First-principles data

* NaAg3ZrTe4 in P-43m: HSE06 lowest optical-branch frequency at the BZ center (negative for an imaginary mode) 36.10 cm-1
* Mg3PtPd2 in #123: r2SCAN average volume per atom 15.6 Å3/atom
* Nb10CoIr in #12: MACE-MPA-0 (machine-learned potential) (remark: doubtful: the cell and its end members may not have kept one structure) E_mix (ref. Nb5Ir and Nb5Co, both Cmmm) -7.050 meV per atom
* fergusonite YNbO4 in C2/c: PET-OMAD-S (machine-learned potential) Θ_D (elastic) 492.2 K
* CaMgTi4O8 in #38: GFN1-xTB (tight binding) average volume per atom 8.2 Å3/atom
* Ga3Al3P4Bi2 in #25: TASK (remark: doubtful) electron band mass 0.21 mₑ
* Mn3FeNi2 in P4/mmm, -1.5% biaxial strain in the (110) plane: MEAM (force field) lowest optical-branch frequency at the BZ center (negative for an imaginary mode) 129.2 cm-1
* Cs2Sn2PSb in P3m1: optB86b-vdW hole eff. mass (directional harmonic avg.) 0.366 mₑ
* GeSnO in #156: rVV10 heat of formation -0.53 eV/atom
* NiAuAg2 in #160: LDA DOS near E_F (about ±0.2 eV) 0.663 states/eV per atom, average v_F 4.762 10⁵ m/s, spin polarisation near the Fermi level -26.82 %, largest single-site spin moment (m_max) 0.234 μ_B
* Cd2Zn2SSe3 in #38: HSE06 average volume per atom 25.1 Å3/atom
* Re4S4Te3Se in #160, biaxial ε_∥ = -0.5%, (0001) plane: PBEsol (remark: without LO-TO splitting) highest phonon wavenumber at q = 0 (without LO–TO splitting) 455 cm-1
* Cd3HgSTe3 in #156, -1.5% [11-20] uniaxial strain: PBEsol calculated energy gap 0.00 eV
* Mg2SeTe in R3m: GW (G₀W₀@HSE06) calculated minimum vertical band gap 3.458 eV
* Ag2BrCl in #65: PBEsol average volume per atom 28.4 Å3/atom
* Cd5SnS4Se2 in #164, same cell size and shape as Pb5SnS4Se2: HSE06 calculated minimum vertical band gap 0.863 eV
* Ag4In in #12: r2SCAN total EPC strength λ 0.288, electron MFP at 300 K 20.57 nm
* ZrSe2 in I-42d: PBEsol (remark: without LO-TO splitting) highest phonon wavenumber at q = 0 (without LO–TO splitting) 269 cm-1
* Ta2Ti2CN3 in #6: LAK magnetization M 0.31 μB/atom
* KBiSTe in R3m: LDA heat of formation -0.75 eV/atom
* V2SiSb3 in #115: HSE06 (remark: doubtful: it includes the strain energy of another functional's geometry) heat of formation -0.06 eV/atom
* LaMn2O6 in P-31m: r2SCAN (remark: without LO-TO splitting) highest phonon wavenumber at q = 0 (without LO–TO splitting) 699 cm-1
* CaBeF4 in #88: SevenNet-0 (machine-learned potential) average volume per atom 11.2 Å3/atom
* BaPdSi2 in R-3m: PBEsol room-temperature resistivity 31.4 uOhm cm
* Al3B2P4Sb in R3m, on the lattice of Al3B2As4Sb: MACE-MPA-0 (machine-learned potential) lowest optical-branch frequency at the BZ center (negative for an imaginary mode) 52.26 cm-1
* KRbGa2Te4 in #97: HSE06 calculated energy gap 1.57 eV
* TiMn2Si in #225: mBEEF (remark: doubtful) magnetization M 0.50 μB/atom
* SrGaSb in #156: revTPSS average volume per atom 29.0 Å3/atom
* SnGeSi4 in I-4m2, -2.25% biaxial strain in the (001) plane: r2SCAN E_strain 11.39 meV per atom, average in-plane stress (tensile positive) -3.640 GPa
* TaNbCN in #31: HSE06 calculated energy gap 0.00 eV
* Nb4VMo in #164: MACE-MPA-0 (machine-learned potential) heat of formation 0.00 eV/atom
* InAl3Ga2N6 in Cm, -3% biaxial strain in the (001) plane: HSEsol calculated energy gap 3.84 eV